PBEsol + non-self-consistent spin-orbit coupling on rescaled r2SCAN geometries gives a suspended (100)-oriented film, 1.1 nm in thickness, of tantalum mononitride (TaN) (space group Fm-3m) (5-atomic-layer film with current flowing along [011] at 300 K) (remark: not checked against measurements) a ballistic conductance per unit width of 16.9 G₀/nm, a ballistic Landauer conductance per cross-sectional area G/A of 1.20 ×10¹⁵ S/m², a ballistic conductance per unit area relative to bulk of 0.760 and a σ/σ$_{bulk}$ (same constant τ) of 0.567.